Within HSE06, LiUN2 (lithium uranium nitride) [I41/amd] is found to have a theoretical E_gap of 2.20 eV.